Simulation summary

Formula & Symmetry & System & Theory & Remark & Result \\
\hline
Al4Sb3As & P-43m & O substituting for As (OAs), alloy with an ordered atomic arrangement & G0W0@r2SCAN + r2SCAN+rVV10 relaxation energies & spin-orbit coupling matters here, and is left out; not converged with the cell's size; not checked against measurements & transition level above valence band (+1/-1) 0.88 eV \\
zinc-blende GaAs & F-43m & complex formed by O substituting for As and a vacant As site (OAs–VAs), μ_tot(q = 0) = 0 μB, μ_tot(q = -1) = 1 μB & HSE06 & one charge is never the lowest (negative U); the same atoms are lower as another defect & transition level above valence band (0/-1) 1.21 eV; transition level below conduction band (0/-1) 0.14 eV \\
Cu & Fm-3m & unsupported 1.14-nm-thick nanosheet with (110) faces, made, 9 layers of atoms, upper face decorated with ordered chlorine adatoms at an areal density of 5.5 nm⁻² & r²SCAN & - & relaxed interlayer spacing (layers 1 and 2 from the top) 1.269 Å; relaxed interlayer spacing (layers 2 and 3 from the top) 1.227 Å; relaxed interlayer spacing (layers 3 and 4 from the top) 1.300 Å \\
low quartz (SiO2) & - & Hg substituting for Si (HgSi), charge -1, spin 1/2, about C2 symmetry, nucleus: Si with 4 O at 1.58 to 1.64 Å, 3.38 Å from the atom with the most spin, mean of 2 alike & DD-PBE0 on HSE06 geometries & the isotropic part lacks core polarization & isotropic ²⁹Si hyperfine coupling a 8.82 MHz; axial ²⁹Si hyperfine coupling b (A∥ = a + 2b) -1.34 MHz \\
reaction Ru(CH3)Cp(CO)2* → Ru(CH2)Cp(CO)2* + H* on Ru(0001) precovered with 7.5 CO per nm² & - & surface cell area 1.59 nm² & harmonic transition-state theory on RPBE//rev-vdW-DF2 & may be too fast, as any rise to the separated fragments isn't counted; the reactant is unbound in this method, so this means little & log10 of the forward rate constant in s⁻¹ (200 °C) 8.7; log10 of the forward rate constant in s⁻¹ (300 °C) 9.4; log10 of the forward rate constant in s⁻¹ (400 °C) 9.8 \\
hydroxylated β-Ga2O3(010), with 5.8 terminal OH and 5.8 bridging OH per nm² & - & reaction O-H* + Ti(OiPr)4 → O-Ti(OiPr)3* + iPrOH (first ligand exchange), 1.37 nm² cell & RPBE//r2SCAN+rVV10 & r2SCAN+rVV10 missed its lab check on barriers; crowded by its periodic images & activation barrier (from the adsorbed state) 0.06 eV; transition-state energy (relative to the separated reactants) 1.49 eV; reverse barrier (from the adsorbed products) 0.32 eV \\
RhCl(PF3)2 on O-precovered Rh(211) (7.9 O/nm²) & - & surface cell area 1.78 nm² & rev-vdW-DF2 & the surface itself rearranges; the layer rearranges into a higher form than its reference, and a lower one may exist; it may split as it lands & net Bader charge on the adsorbate -0.16 e; work function change on adsorption 0.19 eV; highest harmonic wavenumber of the adsorbate 858 cm-1 \\
SnSSe over ZrSe2 (Se, Sn and S planes from the bottom up) under AbC AcB-to-AbC BaC sliding & - & stacking sequence read from the bottom up, capital letters denote anions, lattice-matched by strain & LDA & not checked against measurements & lattice constant 3.702 Å \\
V_O–2F complex near the SiO2/GaN(1-100) interface & - & depth in a-SiO2 = 0.7 Å, relative to interface 1 & HSE06 & one site in one model & net spin moment (charge state +1) 1 μB; largest Hirshfeld spin of one atom, on N (charge state +1) 0.75 μB \\
Si4O5N2 in the amorphous state & - & reaction Si-O + HBr → Si-Br + H-O of one molecule with one Si-O bond, a single typical 1.61 Å bond between the attacked Si (bound to 3 O, 1 N) and the leaving O (bound to 2 Si, bond angle 149°) & rev-vdW-DF2 on r2SCAN+rVV10 geometries & barely checked against measurements; a learned potential made the glass; probably about 0.2 eV too low, to judge by coupled cluster on molecules; the attacked bond doesn't fully break & transition-state energy (relative to the free gas and the empty glass) 2.12 eV; activation barrier (from the molecule's lowest state beside the bond) 0.63 eV \\
amorphous indium gallium zinc oxide with an atomic ratio of In:Ga:Zn = 10:1:1 & - & In atom (bonded to 4 O; to 5 O without the defect; 3.29 Å from the defect) at interstitial H (charge -1; as a hydroxyl; nearest metals In at 2.4 Å, In at 2.5 Å, In at 2.7 Å, In at 2.9 Å and Ga at 3.2 Å) & r²SCAN & not checked against measurements; a learned potential made the glass; it may ionize in a larger cell; metals trap two of the electrons, and in HSE06 such forms are almost never as stable as charge +1; includes a lasting rearrangement of the glass; without the cell's charged background, about 0.2 eV higher per unit of positive charge; with the core hole its sign may differ & initial-state In 1s binding-energy shift (relative to its element's mean in the defect-free film) 0.79 eV; initial-state In 1s binding-energy shift (relative to the same atom without the defect) 0.54 eV \\
indium gallium oxide (amorphous, 1 In per 1 Ga) & - & Ga atom (bonded to 4 O; 3.76 Å from the defect) at an O vacancy (charge 0; the missing O was bonded to 3 In and 1 Ga; nearest metals Ga at 1.5 Å, In at 2.0 Å, In at 2.4 Å, In at 2.5 Å and Ga at 3.5 Å) & HSE06 on r2SCAN geometries & such values missed their lab check; a learned potential made the glass & quadrupole coupling C_Q of ⁷¹Ga 26.0 MHz \\
amorphous indium gallium zinc oxide with an atomic ratio of In:Ga:Zn = 2:1:1 & - & O atom (bonded to 1 In, 1 Ga and 1 Zn; 3.01 Å from the defect) at an O vacancy with one H 3.1 Å away (charge -1; as H on metal; the missing O was bonded to 1 Ga and 2 Zn; the metals nearest to the vacant site are Zn at 1.6 Å, Ga at 1.6 Å, Zn at 2.2 Å, Zn at 2.6 Å and In at 3.3 Å) & HSE06 on r2SCAN geometries & such values missed their lab check; a learned potential made the glass; the structure isn't a minimum in HSE06; it may ionize in a larger cell; metals trap two of the electrons, and in HSE06 such forms are almost never as stable as charge +1 & quadrupole coupling C_Q of ¹⁷O 4.28 MHz \\
C-type Y2O3 & - & complex formed by Ca substituting for Y and N substituting for O (CaY–NO), charge +1, spin 1/2, on the Y site with 6 O at a mean 2.28 Å, about C1 symmetry, nucleus: O with 4 Y at 2.27 to 2.33 Å, 2.89 Å from the atom with the most spin & HSE06 & - & principal ¹⁷O hyperfine value (smallest in size) -1.00 MHz; principal ¹⁷O hyperfine value (middle in size) -1.03 MHz; principal ¹⁷O hyperfine value (largest in size) -10.8 MHz; core-polarization part of the isotropic ¹⁷O hyperfine coupling 2.54 MHz \\
polar Pca2₁ Hf0.25Zr0.75O2 containing Ca on 6.25% of cation sites together with compensating O-site vacancies on 3.12% of O sites & - & all stresses relaxed to zero, one SQS model Zr23Hf7Ca2O62, homogeneous (not domain-wall) switching with polar and spacer layers swapped & PBEsol & the same calculation in r2SCAN+rVV10 missed its lab check; real films switch at far lower fields & intrinsic coercive field from the path's steepest slope (forward) 7.8 MV/cm; intrinsic coercive field from the path's steepest slope (backward) 2.4 MV/cm \\
hydroxylated wurtzite ZnO(0001), with 5.6 bridging OH per nm² & - & surface O atom (bonded to 2 H and Zn; donating an H bond to O; 0.6 Å above the adsorbate-free surface's top heavy atom) beside reacted TaCl5 (split into Cl4Ta (on O and Zn) and Cl (on Zn)), coverage 0.92 per nm² & r2SCAN+rVV10 & the slab has an unscreened polarization field; other products may be lower & shortest bond length O-H 0.97 Å; longest bond length O-H 0.99 Å; bond length O-Zn 2.08 Å; hydrogen-bond length from H to its acceptor (donated to O) 1.80 Å \\